DFT results

Q: What does hybrid DFT (HSE06) give for Ba2MgIr4Ge4 (Cmcm) (r2SCAN structure, axes b < a < c)?
A: The average carrier speed at the Fermi level is 3.79 ×10⁵ m/s.

Q: What does DFT (r2SCAN) give for Na (P63/mmc) (r2SCAN structure)?
A: The average carrier speed at the Fermi level is 10.9 ×10⁵ m/s.